With optB88-vdW//r2SCAN+rVV10, we obtain for an inhibitor layer of aniline (bound by aniline → aniline*) on amorphous Al2O3 with a surface F density of 7.2 nm⁻² (simulation cell cross-section 1.11 nm²) (remark: r2SCAN+rVV10 missed its lab check on layers' densities and losses; one more molecule would fit; one patch of a glass that a learned potential made; the slab has a lower form) a stepwise reaction energy per added molecule for a coverage increase from 0 to 0.9 molecules/nm² of -2.10 eV and a stepwise reaction energy per added molecule for a coverage increase from 0.9 to 1.8 molecules/nm² of -1.21 eV.
With rev-vdW-DF2//r2SCAN+rVV10, we obtain for an inhibitor layer of pyridine (bound by pyridine → C5H4N* + ½ H2) on bare Cu(111) surface (simulation cell cross-section 1.48 nm²) (remark: r2SCAN+rVV10 missed its lab check on layers' densities and losses; the full layer is unfavourable at 200 °C and 100 Pa) a stepwise reaction energy per added molecule for a coverage increase from 4 to 4.7 molecules/nm² of 0.21 eV and a stepwise reaction energy per added molecule for a coverage increase from 4.7 to 5.4 molecules/nm² of 1.12 eV.
Calculations on an inhibitor layer of 1,2-ethanedithiol (bound by ethanedithiol → C2H5S2* + ½ H2) on bare TiN(100) surface (simulation cell cross-section 1.78 nm²) with optB88-vdW//r2SCAN+rVV10 (remark: r2SCAN+rVV10 missed its lab check on layers' densities and losses; its electronic state is in doubt) yield a stepwise reaction energy per added molecule for a coverage increase from 3.4 to 3.9 molecules/nm² of -0.77 eV.
Calculations on an inhibitor layer of butanethiol (bound by BuSH + F* → C4H9S* + HF) on amorphous HfO2 with a surface F density of 6.7 nm⁻² (simulation cell cross-section 1.19 nm²) with r2SCAN+rVV10 (remark: this method missed its lab check on layers' densities and losses; one patch of a glass that a learned potential made; sensitive to the site; the slab has a lower form; this layer may not form) yield a stepwise reaction energy per added molecule for a coverage increase from 0 to 0.8 molecules/nm² of 0.01 eV, a stepwise reaction energy per added molecule for a coverage increase from 0.8 to 1.7 molecules/nm² of 0.29 eV, a stepwise reaction energy per added molecule for a coverage increase from 1.7 to 2.5 molecules/nm² of 0.25 eV and a stepwise reaction energy per added molecule for a coverage increase from 2.5 to 3.3 molecules/nm² of 0.68 eV.
With ωB97M-V//r2SCAN+rVV10, we obtain for an inhibitor layer of FC6H4NH2 (bound by FC6H4NH2 + OH* → C6H5NF* + H2O) on amorphous SiO2 surface bearing 4.1 OH groups per nm² (simulation cell cross-section 1.45 nm²) (remark: r2SCAN+rVV10 missed its lab check on layers' densities and losses; one patch of a glass that a learned potential made; the slab has a lower form; this layer may not form) a stepwise reaction energy per added molecule for a coverage increase from 0 to 0.7 molecules/nm² of -0.10 eV, a stepwise reaction energy per added molecule for a coverage increase from 0.7 to 1.4 molecules/nm² of 0.06 eV, a stepwise reaction energy per added molecule for a coverage increase from 1.4 to 2.1 molecules/nm² of -0.03 eV and a stepwise reaction energy per added molecule for a coverage increase from 2.1 to 2.8 molecules/nm² of 0.24 eV.